Calculated properties

PtRh2Zn (Cmmm) / DFT-PBEsol (remark: without LO-TO splitting) / highest Γ-point phonon frequency: 247 cm-1
Rh₄AgLi (Pmmm, #47) / DFT-HSE06 (remark: without LO-TO splitting) / highest Γ-point phonon frequency: 541 cm-1
TlIn₃P₂Bi₂ (C2, #5) / DFT-PBEsol / average volume per atom: 31.4 Å³ per atom
Al2PSb (P3m1), +3% uniaxial strain along [11-20], other dimensions held / GLLB-SC / calculated energy band gap: 0.85 eV
VZrS₃Te (P3m1, #156) / OFR2 (remark: doubtful: it includes the strain energy of another functional's geometry) / ΔEf: -1.19 eV per atom
cadmium oxide (CdO) (P6₃mc, #186) / DFT-r2SCAN / length of lattice vector a: 3.608 Å / lattice parameter c: 11.57 Å / crystal density: 6.540 g cm⁻³ / average nearest-neighbor distance: 2.194 Å [measured: CdO (rock-salt, Fm-3m): density = 8.2 g/cm³]
TiMo₆ (R3̄m, #166) / GAM / average volume per atom: 15.7 Å³ per atom
Cd₆SSeTe₄ (P3m1, #156) / DFT-PBEsol / frequency of the lowest Γ-point optical mode (negative values denote imaginary frequencies): 18.65 cm-1 / κl,avg (300 K): 3.042 W/m·K / 300 K lattice thermal conductivity (LTC) transverse to the c axis: 3.354 W/m·K / isotropic average of the lattice thermal conductivity tensor at 300 K in the absence of isotopic disorder: 3.074 W/m·K